Computed values

SnIr₂O₆ (tin iridium oxide) [Pmma, orthorhombic] by DFT-r2SCAN → atomic volume 11.1 Å³/atom
GaB26As27 [F-43m] by DFT-r2SCAN → atomic volume 14.0 Å³/atom
Mn₄Si₃P [R3, rhombohedral] by DFT-r2SCAN → atomic volume 11.6 Å³/atom
intermetallic CaCu₁₁ [I4₁/amd, tetragonal] by DFT-r2SCAN → atomic volume 13.2 Å³/atom
Ra9Sn4O17 [I-4] by DFT-r2SCAN → atomic volume 17.9 Å³/atom
perovskite ScCrO₃ by r2SCAN+U → atomic volume 10.0 Å³/atom
Hf₂PtN (hafnium platinum nitride) [Cmcm, orthorhombic] by DFT-r2SCAN → atomic volume 14.9 Å³/atom
CaLaAl₃O₇ (calcium lanthanum aluminum oxide) [P2₁, monoclinic] by DFT-HSE06 → atomic volume 13.1 Å³/atom